{"compound": "CdMn3Se4", "space_group": "P-3m1, trigonal", "system": "1.5 GPa", "method": "GGA-PBE", "lattice constant a [Å]": 3.842, "lattice constant c [Å]": 12.58, "density [g/cm³]": 6.124, "mean distance to the nearest neighbour [Å]": 2.702, "mean distance from the Se site to its 6 nearest neighbours [Å]": 2.720}
{"compound": "In5Sb4Bi", "space_group": "Imm2, orthorhombic", "system": "(001) in-plane biaxial strain of -0.75%", "method": "GGA-PBEsol", "lattice constant a [Å]": 4.623, "lattice constant b [Å]": 23.02, "lattice constant c [Å]": 6.591, "density [g/cm³]": 6.013, "mean distance to the nearest neighbour [Å]": 2.825, "shortest distance from In to its first shell of neighbours [Å]": 2.818}
{"compound": "BaFe4B", "space_group": "Pnma", "method": "GGA-PBE", "lattice constant a [Å]": 5.637, "lattice constant b [Å]": 5.464, "lattice constant c [Å]": 11.37}
{"compound": "ordered Mg0.2Zn0.8O", "space_group": "C2/m, monoclinic", "system": "(001) in-plane biaxial strain of -1.5%", "method": "r²SCAN", "lattice constant a [Å]": 9.828, "lattice constant b [Å]": 2.967, "lattice constant c [Å]": 7.402, "density [g/cm³]": 6.402, "mean distance to the nearest neighbour [Å]": 2.095, "shortest distance from Zn to its first shell of neighbours [Å]": 2.101}
{"compound": "ordered W0.75Mo0.25O3", "space_group": "P4mm, tetragonal", "system": "(001) in-plane biaxial strain of +0.8%", "method": "GGA-PBE", "lattice constant a [Å]": 5.391, "lattice constant c [Å]": 7.977, "density [g/cm³]": 6.013, "mean distance to the nearest neighbour [Å]": 1.839, "shortest distance from W to its first shell of neighbours [Å]": 1.755, "longest distance from W to its first shell of neighbours [Å]": 1.927}
{"compound": "Ho4CoGa12", "space_group": "Im-3m, cubic", "method": "GGA-PBE", "lattice constant a [Å]": 8.554}
{"compound": "VCo2Au", "space_group": "P63mc, hexagonal", "method": "GGA-PBE", "lattice constant a [Å]": 5.113, "lattice constant c [Å]": 15.23}
{"compound": "HfTi2O6", "space_group": "C2, monoclinic", "method": "GGA-PBEsol", "lattice constant a [Å]": 10.27, "density [g/cm³]": 3.275, "mean distance to the nearest neighbour [Å]": 1.821, "β of the conventional cell [°]": 90.91}
{"compound": "Pb2HfSnO6", "space_group": "Pmm2, orthorhombic", "method": "GGA-PBEsol", "lattice constant a [Å]": 4.097, "lattice constant b [Å]": 8.147, "lattice constant c [Å]": 4.155, "density [g/cm³]": 9.671, "mean distance to the nearest neighbour [Å]": 2.131, "shortest distance from O to its first shell of neighbours [Å]": 1.987}
{"compound": "FePtNi", "space_group": "P3m1", "system": "-1% biaxial strain in the (0001) plane", "method": "GGA-PBE", "lattice constant a [Å]": 2.647, "lattice constant c [Å]": 6.408, "density [g/cm³]": 13.23, "mean distance to the nearest neighbour [Å]": 2.539, "shortest distance from Pt to its first shell of neighbours [Å]": 2.647, "longest distance from Pt to its first shell of neighbours [Å]": 2.709}
{"compound": "InBP2", "space_group": "P-4m2, tetragonal", "method": "GGA-PBEsol", "lattice constant a [Å]": 3.555, "lattice constant c [Å]": 5.544, "density [g/cm³]": 4.444, "mean distance to the nearest neighbour [Å]": 2.166}
{"compound": "Ga2BAs3", "space_group": "P3m1, trigonal", "system": "1.5 GPa", "method": "r²SCAN", "lattice constant a [Å]": 3.788, "lattice constant c [Å]": 9.370, "density [g/cm³]": 5.349, "mean distance to the nearest neighbour [Å]": 2.252, "shortest distance from As to its first shell of neighbours [Å]": 2.062, "longest distance from As to its first shell of neighbours [Å]": 2.431}